[PBEsol+D3(BJ)] BeMg3Se4 in I-42m: cell volume per atom = 23 A^3/atom